We ran r2SCAN+rVV10 on a 2-atom Ru cluster on Ru(0001), with a full layer of H in fcc hollows (lowest form found, including any reaction with the surface) (remark: this method missed its lab check; it reacts with the surface, and a lower structure may well be missing) and found that its binding energy per atom against isolated adatoms (positive if bound) is 0.76 eV, its energy per atom relative to the bulk metal is 2.02 eV and its binding energy per atom against free atoms (positive if bound) is 4.65 eV.